First-principles data

When AuBa₄ (I4₁/amd) is calculated with r2SCAN meta-GGA, the E_form is -0.33 eV/atom.